Compound, Space group, System, Functional, Remark, Result
Hg6Si2O7, C2/m, "sheet, 1 layer", PBE+D3(BJ), -, VBM depth below vacuum 5.61 eV
monoclinic TaNb3Ge2Se2, #5, -, PET-MAD-S 1.6 (machine-learned potential), -, G_VRH 90.73 GPa; Hill-averaged Young's modulus 228.5 GPa; Γ-point frequency of the computational cell's topmost phonon branch 301.3 cm⁻¹; mixing energy relative to Nb2GeSe and Ta2GeSe in the Imm2 structure 3.110 meV per atom
ordered CrBr0.5Cl2.5, -, nanosheet, DFT-PBEsol, -, mean NN distance 2.343 Å; thickness d from the bottommost to the topmost atom 2.794 Å; length of lattice vector a 5.952 Å; b 10.45 Å; average distance d_avg from Br to the 2 nearest atoms 2.469 Å; average distance d_avg from Cl to the 2 nearest atoms 2.326 Å
AgAl, P2/m, -, DFT-PBE, -, density of states within about 0.2 eV of the Fermi energy 0.333 states/eV per atom
monoclinic MnZnS2, #8, "neutral Zn_i defect, 32-atom cell, from the pure elements", AM05, doubtful: it includes the strain energy of another functional's geometry, defect formation enthalpy ΔHf 1.80 eV
trigonal MgCd2Cl6, #162, "nanosheet, 2 layers", GLLB-SC, doubtful, hole effective mass (harmonic mean over directions) 1.482 mₑ
orthorhombic Al2GaAs3, #36, -, GFN1-xTB (tight binding), -, mean atomic volume 22.4 Å3/atom
tetragonal Zr2AlN3, #139, "(001) facet, 13.3 Å film", DFT-PBEsol, -, calculated band gap 0.00 eV
orthorhombic ordered Hf0.5Ti0.5O2, #31, "(100) facet, 7.8 Å film", DFT-PBE, doubtful: it includes the strain energy of another functional's geometry, surface formation energy 0.52 J m⁻²
monoclinic MgSiO3, #12, "(100) facet, 6.3 Å film", DFT-PBE, -, surface formation energy 0.11 J m⁻²
trigonal AlYO3, #156, "(11-20) facet, 8.3 Å film", HSE06@PBE, -, electron affinity (EA) 1.58 eV
Ag2P2Te3S3, Cm, -, PET-OMat-S (machine-learned potential), -, ΔHf -0.02 eV/atom
hexagonal BiTeI, #186, "nanosheet, 1 layer", r²SCAN+D4, -, electron effective mass m* 0.21 mₑ
trigonal Si2CGe, #156, -, DFT-PBE, -, density of states within about 0.4 eV of the Fermi energy 0.195 states/eV per atom
trigonal Nb6CN2, #162, -, DFT (r2SCAN), -, density of states within about 0.4 eV of the Fermi energy 0.349 states/eV per atom
tetragonal MoGeSi, #107, -, AM05, -, density of states within about 0.4 eV of the Fermi energy 0.173 states/eV per atom